First-principles data

1. zircon-type O$_{4}$VY, Ir incorporated on the vanadium sublattice, 1 out of 6: optB88-vdW computed E$_{gap}$ (HOMO-LUMO) 0.533 eV
2. MgAl2Se4, Ge substituting for Al in a sheet, 1 in 8: HISS computed E$_{gap}$ (HOMO-LUMO) 0.000 eV
3. CuInTe$_{2}$ [I$\bar{4}$2d], Ag incorporated on the Cu sublattice, 1 out of 8: GGA-PBEsol computed E$_{gap}$ (HOMO-LUMO) 0.035 eV
4. PtPd12Sn3 [P4/mmm], neutral Pd vacancy (site 1 of 5), 32-atom cell: vdW-DF2 computed E$_{gap}$ (HOMO-LUMO) 0.000 eV
5. rhombohedral Sb2Te3 [R-3m], Si substituting for Te (3-fold site), 8.33% Si: HSE computed E$_{gap}$ (HOMO-LUMO) 0.000 eV
6. ordered Ge$_{0.875}$Si$_{0.125}$ [Pm], neutral vacant Si site, 32-site supercell: HISS (remark: doubtful: the moment doesn't fit the electron count, so bands are partly filled on this k-mesh) computed E$_{gap}$ (HOMO-LUMO) 0.000 eV, total spin magnetic moment of the cell 0.750 Bohr magnetons, highest spin magnetic moment among all atomic sites 0.207 Bohr magnetons
7. F$_{5}$Li$_{2}$MoO [Cm], neutral vacant F site (site 2 of 3), 27-site supercell: CAM-B3LYP computed E$_{gap}$ (HOMO-LUMO) 5.310 eV, total spin magnetic moment of the cell 4 Bohr magnetons
8. GaIn$_{5}$PSb$_{5}$ [Cm], neutral vacant In site (site 5 of 5), 36-site supercell: optB88-vdW computed E$_{gap}$ (HOMO-LUMO) 0.000 eV
9. Cr$_{3}$GaHfSe$_{8}$ [R3m], neutral vacant Cr site, 26-site supercell: GGA-PBEsol computed E$_{gap}$ (HOMO-LUMO) 0.000 eV
10. CuO$_{8}$P$_{2}$Zn$_{2}$ [P$\bar{1}$], Hg incorporated on the Zn sublattice, 1 out of 4: DD-r2SCANH computed E$_{gap}$ (HOMO-LUMO) 5.288 eV, total spin magnetic moment of the cell 2 Bohr magnetons, highest spin magnetic moment among all atomic sites 0.816 Bohr magnetons
11. B$_{2}$Eu$_{3}$O$_{6}$ [R$\bar{3}$c], neutral vacant B site, 44-site supercell: PBE0 (remark: doubtful: the k-mesh, or the interpolation on it, may be too coarse) computed E$_{gap}$ (HOMO-LUMO) 0.945 eV
12. Ga$_{5}$InS$_{6}$ [P3m1], Sn incorporated on the In sublattice, 1 out of 4: r2SCAN+rVV10 computed E$_{gap}$ (HOMO-LUMO) 0.000 eV